First-principles data

amorphous multicomponent oxide with In, Ga and Zn cations in a mole ratio of 5:1:3, In atom (neighbours O at 2.08, 2.12, 2.14, 2.16 and 2.20 Å; nearest metal Zn at 3.10 Å; 2.26 Å from the defect) at an O vacancy (charge +1; the missing O was bonded to 1 In, 1 Ga and 1 Zn; nearest metals Ga at 1.6 Å, Zn at 1.7 Å, In at 2.3 Å, Zn at 3.4 Å and In at 3.5 Å) by LAK on r2SCAN geometries (remark: not checked against measurements; a learned potential made the glass; it may ionize in a larger cell; the isotropic part lacks core polarization; this form is never the stable one in HSE06) -> a_iso(¹¹⁵In) -55.8 MHz, smallest-magnitude eigenvalue of the In-115 hyperfine matrix -49.7 MHz, intermediate-magnitude principal value of the ¹¹⁵In hyperfine tensor -57.9 MHz, ¹¹⁵In hyperfine coupling tensor principal component (largest in magnitude) -59.9 MHz
a-InGaZnO4 model prepared by cooling at 270 K/ps, In atom (neighbours O at 2.06, 2.10, 2.12, 2.14 and 2.21 Å; nearest metal Ga at 3.08 Å; 5.08 Å from the defect) at an O vacancy (charge +1; the missing O was bonded to 1 In, 1 Ga and 2 Zn; nearest metals Ga at 1.7 Å, In at 2.4 Å, Zn at 2.4 Å, Zn at 2.9 Å and Zn at 3.4 Å) by HSE06 on r2SCAN geometries (remark: not checked against measurements; a learned potential made the glass; the structure isn't a minimum in HSE06; this method's Ga and In couplings were 30 to 70% too small in two measured radicals; the isotropic part lacks core polarization; this form is never the stable one in HSE06) -> a_iso(¹¹⁵In) 61.0 MHz, smallest-magnitude eigenvalue of the In-115 hyperfine matrix 59.4 MHz, intermediate-magnitude principal value of the ¹¹⁵In hyperfine tensor 59.7 MHz, ¹¹⁵In hyperfine coupling tensor principal component (largest in magnitude) 63.8 MHz
amorphous multicomponent oxide with In, Ga and Zn cations in a mole ratio of 1:4:1, In atom (neighbours O at 2.06, 2.14, 2.24, 2.24 and 2.63 Å; nearest metal Ga at 3.01 Å; 1.98 Å from the defect) with the most spin in its sphere at an O vacancy (charge +1; the missing O was bonded to 1 In, 1 Ga and 1 Zn; nearest metals Ga at 1.7 Å, In at 2.0 Å, Zn at 2.5 Å, Ga at 3.2 Å and Ga at 3.5 Å) by r2SCAN (remark: not checked against measurements; a learned potential made the glass; this method's Ga and In couplings were 30 to 70% too small in two measured radicals; the isotropic part lacks core polarization; this form is never the stable one in HSE06) -> a_iso(¹¹⁵In) 1869 MHz, smallest-magnitude eigenvalue of the In-115 hyperfine matrix 1795 MHz, intermediate-magnitude principal value of the ¹¹⁵In hyperfine tensor 1799 MHz, ¹¹⁵In hyperfine coupling tensor principal component (largest in magnitude) 2013 MHz
amorphous indium gallium oxide with an atomic In:Ga ratio of 1:2, In atom (neighbours O at 2.10, 2.12, 2.13, 2.16, 2.23 and 2.42 Å; nearest metal In at 3.08 Å; 6.12 Å from the defect) at an O vacancy (charge +1; the missing O was bonded to 1 In and 2 Ga; nearest metals Ga at 1.7 Å, In at 1.9 Å, Ga at 2.3 Å, In at 2.7 Å and Ga at 3.5 Å) by r2SCAN (remark: not checked against measurements; a learned potential made the glass; this method's Ga and In couplings were 30 to 70% too small in two measured radicals; the isotropic part lacks core polarization; this form is never the stable one in HSE06) -> a_iso(¹¹⁵In) 87.5 MHz, smallest-magnitude eigenvalue of the In-115 hyperfine matrix 86.1 MHz, intermediate-magnitude principal value of the ¹¹⁵In hyperfine tensor 86.1 MHz, ¹¹⁵In hyperfine coupling tensor principal component (largest in magnitude) 90.2 MHz
amorphous In-Ga-Zn oxide (In:Ga:Zn = 2:1:2), In atom (neighbours O at 2.08, 2.09, 2.10 and 2.10 Å; nearest metal Zn at 3.19 Å; 4.7 Å from the defect) at an O vacancy (charge +1; the missing O was bonded to 1 In, 1 Ga and 1 Zn; nearest metals Ga at 1.7 Å, Zn at 2.0 Å, In at 2.1 Å, In at 3.3 Å and Zn at 3.4 Å) by HSE06 on r2SCAN geometries (remark: not checked against measurements; a learned potential made the glass; the structure isn't a minimum in HSE06; this method's Ga and In couplings were 30 to 70% too small in two measured radicals; the isotropic part lacks core polarization; this form is never the stable one in HSE06) -> a_iso(¹¹⁵In) 45.1 MHz, smallest-magnitude eigenvalue of the In-115 hyperfine matrix 43.1 MHz, intermediate-magnitude principal value of the ¹¹⁵In hyperfine tensor 43.3 MHz, ¹¹⁵In hyperfine coupling tensor principal component (largest in magnitude) 49.0 MHz
amorphous indium zinc oxide with an atomic In:Zn ratio of 1:2, In atom (neighbours O at 2.03, 2.08 and 2.13 Å; nearest metal Zn at 2.66 Å; 3.22 Å from the defect) with the most spin in its sphere at an O vacancy holding one H (charge 0; as H on metal; the missing O was bonded to 3 Zn; nearest metals Zn at 1.6 Å, Zn at 1.7 Å, Zn at 2.8 Å, Zn at 3.1 Å and In at 3.2 Å) by r2SCAN (remark: not checked against measurements; a learned potential made the glass; this method's Ga and In couplings were 30 to 70% too small in two measured radicals; the isotropic part lacks core polarization; this form is never the stable one in HSE06) -> a_iso(¹¹⁵In) 1756 MHz, smallest-magnitude eigenvalue of the In-115 hyperfine matrix 1662 MHz, intermediate-magnitude principal value of the ¹¹⁵In hyperfine tensor 1666 MHz, ¹¹⁵In hyperfine coupling tensor principal component (largest in magnitude) 1940 MHz
amorphous multicomponent oxide with In, Ga and Zn cations in a mole ratio of 5:1:6, In atom (neighbours O at 2.07, 2.07, 2.08 and 2.15 Å; nearest metal In at 3.11 Å; 2.02 Å from the defect) at an O vacancy (charge +1; the missing O was bonded to 2 In and 2 Zn; nearest metals Zn at 2.0 Å, In at 2.0 Å, In at 2.1 Å, Zn at 2.2 Å and Zn at 3.1 Å) by LAK on r2SCAN geometries (remark: not checked against measurements; a learned potential made the glass; it may ionize in a larger cell; the isotropic part lacks core polarization; this form is never the stable one in HSE06) -> a_iso(¹¹⁵In) 238 MHz, smallest-magnitude eigenvalue of the In-115 hyperfine matrix 223 MHz, intermediate-magnitude principal value of the ¹¹⁵In hyperfine tensor 226 MHz, ¹¹⁵In hyperfine coupling tensor principal component (largest in magnitude) 266 MHz
amorphous indium gallium oxide with an atomic In:Ga ratio of 1:1, In atom (neighbours O at 2.05, 2.07, 2.08, 2.21 and 2.23 Å; nearest metal In at 2.94 Å; 4.87 Å from the defect) at an O vacancy holding two H (charge +1; as H2; the missing O was bonded to 1 In and 2 Ga; nearest metals Ga at 1.8 Å, In at 2.1 Å, Ga at 3.0 Å, Ga at 3.0 Å and Ga at 3.2 Å) by LAK on r2SCAN geometries (remark: not checked against measurements; a learned potential made the glass; it may ionize in a larger cell; the isotropic part lacks core polarization; this form is never the stable one in HSE06) -> a_iso(¹¹⁵In) 146 MHz, smallest-magnitude eigenvalue of the In-115 hyperfine matrix 143 MHz, intermediate-magnitude principal value of the ¹¹⁵In hyperfine tensor 143 MHz, ¹¹⁵In hyperfine coupling tensor principal component (largest in magnitude) 152 MHz
amorphous In-Ga oxide (In:Ga = 1:5), In atom (neighbours O at 2.09, 2.12, 2.18, 2.23 and 2.28 Å; nearest metal Ga at 3.13 Å; 6.49 Å from the defect) at an O vacancy holding one H (charge 0; as H on metal; the missing O was bonded to 3 Ga; nearest metals Ga at 1.7 Å, Ga at 1.8 Å, Ga at 2.2 Å, Ga at 3.4 Å and Ga at 3.5 Å) by HSE06 on r2SCAN geometries (remark: not checked against measurements; a learned potential made the glass; it may ionize in a larger cell; this method's Ga and In couplings were 30 to 70% too small in two measured radicals; the isotropic part lacks core polarization; this form is never the stable one in HSE06) -> a_iso(¹¹⁵In) 159 MHz, smallest-magnitude eigenvalue of the In-115 hyperfine matrix 158 MHz, intermediate-magnitude principal value of the ¹¹⁵In hyperfine tensor 158 MHz, ¹¹⁵In hyperfine coupling tensor principal component (largest in magnitude) 161 MHz
amorphous In-Ga-Zn oxide (In:Ga:Zn = 1:3:2), In atom (neighbours O at 2.07, 2.13, 2.16, 2.17 and 2.22 Å; nearest metal Ga at 2.97 Å; 5.39 Å from the defect) at an O vacancy holding one H (charge 0; as H on metal; the missing O was bonded to 2 Ga and 1 Zn; nearest metals Zn at 1.4 Å, Ga at 1.9 Å, Ga at 2.3 Å, Zn at 3.1 Å and Zn at 3.7 Å) by LAK on r2SCAN geometries (remark: not checked against measurements; a learned potential made the glass; the isotropic part lacks core polarization; this form is never the stable one in HSE06) -> a_iso(¹¹⁵In) 34.4 MHz, smallest-magnitude eigenvalue of the In-115 hyperfine matrix 31.9 MHz, intermediate-magnitude principal value of the ¹¹⁵In hyperfine tensor 32.1 MHz, ¹¹⁵In hyperfine coupling tensor principal component (largest in magnitude) 39.1 MHz
amorphous indium zinc oxide with an atomic In:Zn ratio of 1:3, In atom (neighbours O at 2.08, 2.09, 2.15, 2.16 and 2.33 Å; nearest metal Zn at 3.11 Å; 3.46 Å from the defect) at interstitial H (charge 0; as H on metal; nearest metals Zn at 1.7 Å, Zn at 1.8 Å, Zn at 2.5 Å, Zn at 2.8 Å and Zn at 2.8 Å) by HSE06 on r2SCAN geometries (remark: a learned potential made the glass; the structure isn't a minimum in HSE06; this method's Ga and In couplings were 30 to 70% too small in two measured radicals; the isotropic part lacks core polarization; this form is never the stable one in HSE06) -> a_iso(¹¹⁵In) -32.8 MHz, smallest-magnitude eigenvalue of the In-115 hyperfine matrix -32.3 MHz, intermediate-magnitude principal value of the ¹¹⁵In hyperfine tensor -32.7 MHz, ¹¹⁵In hyperfine coupling tensor principal component (largest in magnitude) -33.3 MHz
amorphous multicomponent oxide with In, Ga and Zn cations in a mole ratio of 1:3:6, In atom (neighbours O at 2.11, 2.12, 2.15 and 2.21 Å; nearest metal Ga at 3.24 Å; 2.31 Å from the defect) with the most spin in its sphere at an O vacancy (charge +1; the missing O was bonded to 3 In and 1 Zn; nearest metals In at 2.3 Å, Zn at 2.5 Å, In at 2.5 Å, In at 2.6 Å and In at 3.0 Å) by HSE06 on r2SCAN geometries (remark: not checked against measurements; a learned potential made the glass; it may ionize in a larger cell; this method's Ga and In couplings were 30 to 70% too small in two measured radicals; the isotropic part lacks core polarization; this form is never the stable one in HSE06) -> a_iso(¹¹⁵In) 3359 MHz, smallest-magnitude eigenvalue of the In-115 hyperfine matrix 3313 MHz, intermediate-magnitude principal value of the ¹¹⁵In hyperfine tensor 3318 MHz, ¹¹⁵In hyperfine coupling tensor principal component (largest in magnitude) 3446 MHz
amorphous In-Zn oxide (In:Zn = 1:1), In atom (neighbours O at 2.09, 2.14, 2.14, 2.14 and 2.25 Å; nearest metal In at 2.92 Å; 4.5 Å from the defect) at an O vacancy (charge +1; the missing O was bonded to 3 In; nearest metals In at 1.9 Å, In at 2.1 Å, In at 2.7 Å, Zn at 3.0 Å and Zn at 3.3 Å) by r2SCAN (remark: not checked against measurements; a learned potential made the glass; this method's Ga and In couplings were 30 to 70% too small in two measured radicals; the isotropic part lacks core polarization; this form is never the stable one in HSE06) -> a_iso(¹¹⁵In) -24.2 MHz, smallest-magnitude eigenvalue of the In-115 hyperfine matrix -23.0 MHz, intermediate-magnitude principal value of the ¹¹⁵In hyperfine tensor -24.7 MHz, ¹¹⁵In hyperfine coupling tensor principal component (largest in magnitude) -24.9 MHz
amorphous multicomponent oxide with In, Ga and Zn cations in a mole ratio of 3:1:2, In atom (neighbours O at 2.15, 2.17, 2.17, 2.21, 2.24 and 2.31 Å; nearest metal Zn at 3.14 Å; 4.86 Å from the defect) at an O vacancy (charge +1; the missing O was bonded to 2 In and 1 Ga; nearest metals Ga at 1.7 Å, In at 2.2 Å, In at 2.4 Å, Ga at 3.2 Å and Zn at 3.4 Å) by HSE06 on r2SCAN geometries (remark: not checked against measurements; a learned potential made the glass; it may ionize in a larger cell; this method's Ga and In couplings were 30 to 70% too small in two measured radicals; the isotropic part lacks core polarization; this form is never the stable one in HSE06) -> a_iso(¹¹⁵In) 57.1 MHz, smallest-magnitude eigenvalue of the In-115 hyperfine matrix 55.4 MHz, intermediate-magnitude principal value of the ¹¹⁵In hyperfine tensor 55.7 MHz, ¹¹⁵In hyperfine coupling tensor principal component (largest in magnitude) 60.3 MHz
amorphous multicomponent oxide with In, Ga and Zn cations in a mole ratio of 4:1:1, In atom (neighbours O at 2.03, 2.06, 2.10 and 2.14 Å; nearest metal Ga at 3.41 Å; 4.33 Å from the defect) at an O vacancy (charge +1; the missing O was bonded to 4 In; nearest metals In at 1.8 Å, In at 2.1 Å, In at 2.2 Å, In at 2.6 Å and In at 3.6 Å) by r2SCAN (remark: not checked against measurements; a learned potential made the glass; this method's Ga and In couplings were 30 to 70% too small in two measured radicals; the isotropic part lacks core polarization; this form is never the stable one in HSE06) -> a_iso(¹¹⁵In) 76.8 MHz, smallest-magnitude eigenvalue of the In-115 hyperfine matrix 75.1 MHz, intermediate-magnitude principal value of the ¹¹⁵In hyperfine tensor 75.2 MHz, ¹¹⁵In hyperfine coupling tensor principal component (largest in magnitude) 80.2 MHz
amorphous multicomponent oxide with In, Ga and Zn cations in a mole ratio of 2:1:1, In atom (neighbours O at 2.05, 2.12, 2.19 and 2.24 Å; H at 1.89 and 1.94 Å; nearest metal Zn at 2.96 Å; 1.83 Å from the defect) at an O vacancy holding two H (charge +1; as two H on metals; the missing O was bonded to 1 In, 1 Ga and 2 Zn; nearest metals In at 1.8 Å, Zn at 2.2 Å, Zn at 2.2 Å, Ga at 2.3 Å and Zn at 3.5 Å) by LAK on r2SCAN geometries (remark: a learned potential made the glass; the structure isn't a minimum in HSE06; the isotropic part lacks core polarization; this form is never the stable one in HSE06) -> a_iso(¹¹⁵In) -349 MHz, smallest-magnitude eigenvalue of the In-115 hyperfine matrix -328 MHz, intermediate-magnitude principal value of the ¹¹⁵In hyperfine tensor -356 MHz, ¹¹⁵In hyperfine coupling tensor principal component (largest in magnitude) -362 MHz
amorphous multicomponent oxide with In, Ga and Zn cations in a mole ratio of 1:2:1, In atom (neighbours O at 2.11, 2.15, 2.19, 2.23, 2.25 and 2.49 Å; nearest metal Ga at 3.20 Å; 4.5 Å from the defect) at an O vacancy holding one H (charge 0; as H on metal; the missing O was bonded to 1 In, 1 Ga and 1 Zn; nearest metals Ga at 1.8 Å, In at 2.1 Å, Zn at 2.5 Å, Ga at 2.9 Å and Zn at 3.1 Å) by HSE06 on r2SCAN geometries (remark: not checked against measurements; a learned potential made the glass; it may ionize in a larger cell; this method's Ga and In couplings were 30 to 70% too small in two measured radicals; the isotropic part lacks core polarization; this form is never the stable one in HSE06) -> a_iso(¹¹⁵In) 202 MHz, smallest-magnitude eigenvalue of the In-115 hyperfine matrix 198 MHz, intermediate-magnitude principal value of the ¹¹⁵In hyperfine tensor 199 MHz, ¹¹⁵In hyperfine coupling tensor principal component (largest in magnitude) 209 MHz
amorphous multicomponent oxide with In, Ga and Zn cations in a mole ratio of 3:1:1, In atom (neighbours O at 2.10, 2.11, 2.19, 2.21, 2.22 and 2.33 Å; nearest metal In at 3.00 Å; 3.0 Å from the defect) at interstitial H (charge 0; as H on metal; nearest metals Zn at 1.7 Å, Zn at 2.0 Å, In at 2.9 Å, In at 3.0 Å and In at 3.2 Å) by LAK on r2SCAN geometries (remark: a learned potential made the glass; the structure isn't a minimum in HSE06; the isotropic part lacks core polarization; this form is never the stable one in HSE06) -> a_iso(¹¹⁵In) -65.4 MHz, smallest-magnitude eigenvalue of the In-115 hyperfine matrix -64.4 MHz, intermediate-magnitude principal value of the ¹¹⁵In hyperfine tensor -64.7 MHz, ¹¹⁵In hyperfine coupling tensor principal component (largest in magnitude) -67.2 MHz
amorphous In-Ga-Zn oxide (In:Ga:Zn = 1:1:2), In atom (neighbours O at 2.08, 2.09, 2.11, 2.24 and 2.28 Å; nearest metal Zn at 3.07 Å; 4.08 Å from the defect) at interstitial H (charge 0; as H on metal; nearest metals Zn at 1.6 Å, Zn at 2.1 Å, Zn at 2.8 Å, Zn at 3.2 Å and In at 3.3 Å) by HSE06 on r2SCAN geometries (remark: a learned potential made the glass; the structure isn't a minimum in HSE06; this method's Ga and In couplings were 30 to 70% too small in two measured radicals; the isotropic part lacks core polarization; this form is never the stable one in HSE06) -> a_iso(¹¹⁵In) -25.8 MHz, smallest-magnitude eigenvalue of the In-115 hyperfine matrix -23.3 MHz, intermediate-magnitude principal value of the ¹¹⁵In hyperfine tensor -27.0 MHz, ¹¹⁵In hyperfine coupling tensor principal component (largest in magnitude) -27.3 MHz
amorphous In2O3, In atom (neighbours O at 2.07, 2.09, 2.17, 2.18 and 2.30 Å; nearest metal In at 3.14 Å; 5.12 Å from the defect) at an O vacancy holding one H (charge 0; as H on metal; the missing O was bonded to 3 In; nearest metals In at 1.6 Å, In at 2.1 Å, In at 2.4 Å, In at 3.1 Å and In at 3.8 Å) by LAK on r2SCAN geometries (remark: not checked against measurements; a learned potential made the glass; the isotropic part lacks core polarization; this form is never the stable one in HSE06) -> a_iso(¹¹⁵In) 100 MHz, smallest-magnitude eigenvalue of the In-115 hyperfine matrix 96.0 MHz, intermediate-magnitude principal value of the ¹¹⁵In hyperfine tensor 97.0 MHz, ¹¹⁵In hyperfine coupling tensor principal component (largest in magnitude) 106 MHz
amorphous multicomponent oxide with In, Ga and Zn cations in a mole ratio of 2:3:1, In atom (neighbours O at 2.08, 2.20, 2.25, 2.32, 2.33 and 2.34 Å; nearest metal Ga at 3.04 Å; 4.57 Å from the defect) at an O vacancy (charge +1; the missing O was bonded to 2 In and 2 Ga; nearest metals Ga at 1.9 Å, In at 2.3 Å, Ga at 2.5 Å, In at 2.8 Å and In at 3.6 Å) by r2SCAN (remark: not checked against measurements; a learned potential made the glass; it may ionize in a larger cell; this method's Ga and In couplings were 30 to 70% too small in two measured radicals; the isotropic part lacks core polarization; this form is never the stable one in HSE06) -> a_iso(¹¹⁵In) 74.3 MHz, smallest-magnitude eigenvalue of the In-115 hyperfine matrix 73.5 MHz, intermediate-magnitude principal value of the ¹¹⁵In hyperfine tensor 73.6 MHz, ¹¹⁵In hyperfine coupling tensor principal component (largest in magnitude) 75.8 MHz
amorphous multicomponent oxide with In, Ga and Zn cations in a mole ratio of 2:1:3, In atom (neighbours O at 2.07, 2.16, 2.26, 2.29 and 2.60 Å; nearest metal Zn at 2.97 Å; 1.76 Å from the defect) with the most spin in its sphere at an O vacancy (charge +1; the missing O was bonded to 2 In and 2 Zn; nearest metals In at 1.8 Å, Zn at 1.8 Å, Zn at 2.4 Å, In at 2.4 Å and Zn at 3.7 Å) by LAK on r2SCAN geometries (remark: not checked against measurements; a learned potential made the glass; it may ionize in a larger cell; the isotropic part lacks core polarization; this form is never the stable one in HSE06) -> a_iso(¹¹⁵In) 3304 MHz, smallest-magnitude eigenvalue of the In-115 hyperfine matrix 3216 MHz, intermediate-magnitude principal value of the ¹¹⁵In hyperfine tensor 3220 MHz, ¹¹⁵In hyperfine coupling tensor principal component (largest in magnitude) 3477 MHz